Computed values

reaction 4 Zn(C2H5)2(g) + MoBr4(g) → Mo(s) + 4 Zn(C2H5)Br(g) + 4 C2H4(g) + 2 H2(g)
functional: RPBE//rev-vdW-DF2
remark: this method missed its lab check, putting depositions too far uphill
ZPE-uncorrected reaction energy (electronic energies only): -0.33 eV
reaction free energy at 200 °C with each gas at 1 bar: -4.05 eV
reaction free energy at 300 °C with each gas at 1 bar: -4.71 eV
reaction free energy at 400 °C with each gas at 1 bar: -5.36 eV

reaction Ru(dmbd)(CO)3(g) + 6 NH3(g) → Ru(s) + 6 HCN(g) + 3 CO(g) + 11 H2(g), dmbd: 2,3-dimethylbutadiene
functional: optB88-vdW//rev-vdW-DF2
remark: this method missed its lab check, putting depositions too far uphill
ZPE-uncorrected reaction energy (electronic energies only): 15.61 eV
reaction free energy at 200 °C with each gas at 1 bar: 4.60 eV
reaction free energy at 300 °C with each gas at 1 bar: 2.87 eV
reaction free energy at 400 °C with each gas at 1 bar: 1.11 eV